DFT results

Calculations on IrTi2 (space group I4/mcm, #140) (lattice parameters set to Zr2Ir values) with HSE06 (remark: without LO-TO splitting) yield a highest phonon wavenumber at q = 0 (without LO–TO splitting) of 238 cm-1.

With PBEsol, we obtain for Mo2Ta2C3 (space group C2/m) a frequency of the lowest Γ-point optical mode (negative values denote imaginary frequencies) of 134.1 cm-1.

With PET-OMat-S (machine-learned potential), we obtain for Cu6InMg2Sc3 (space group Immm, #71) a polycrystalline shear wave velocity of 2.549 km/s and an elastic-constant Debye temperature TD of 334.2 K.

Calculations on CaPbSr2Te4 (space group P2/m, #10) with HSE06 yield a cell volume per atom of 35.7 A^3/atom.

With r²SCAN, we obtain for CuGa2Mo2Ni2Ru (space group C222, #21) a formation energy from the elements of -0.04 eV atom⁻¹.

With r²SCAN, we obtain for AuCuRhZn (space group F-43m, #216) a crystallographic density Dx of 12.88 g/cm3, a mean distance to the closest neighbouring atom of 2.619 Å, a length of lattice vector a of 6.047 Å and an average of the 8 shortest interatomic distances from the Rh site of 2.619 Å.

Calculations on HgCu3O2 (space group P2) with PBEsol yield a formation energy from the elements of -0.30 eV atom⁻¹.

With rVV10, we obtain for NiPtGeO6 (space group Cm) a formation energy from the elements of -1.01 eV atom⁻¹.

Calculations on SrCaCl4 (space group Cmmm) with r2SCAN+SOC yield a formation energy from the elements of -2.77 eV atom⁻¹.

With HSE06, we obtain for As2CsCu3K2 (space group R-3m, #166) a theoretical direct gap Eg,dir of 1.986 eV.

Calculations on AlB2P3 (space group P3m1) (+1.5% uniaxial strain along [0001]) with r²SCAN yield a strain energy Es of 3.088 meV atom⁻¹ and a stress along the uniaxial loading direction (positive for tension) of 4.667 GPa.

With HSE06, we obtain for Ru4Ni3PdP4 (space group P-43m) a theoretical bandgap energy of 0.00 eV.

With PET-MAD-S 1.6 (machine-learned potential), we obtain for NaScS2 (space group R3m) a cell volume per atom of 20.5 A^3/atom.

With PBEsol, we obtain for Ba3BeN2O (space group P4/mmm) an elastic tensor component C13 of 44.56 GPa, an elastic tensor component C33 of 149.3 GPa, an elastic tensor component C44 of 6.01 GPa and a Poisson's ratio (Voigt–Reuss–Hill average) of 0.371.

Calculations on BaCu2Ge2Lu (space group P-3m1, #164) with HSE06 yield a theoretical bandgap energy of 0.00 eV.

With r2SCAN+D4, we obtain for Ba4ClSbTe2 (space group I4/mmm, #139) (remark: doubtful: it includes the strain energy of another functional's geometry) a formation energy from the elements of -2.01 eV atom⁻¹.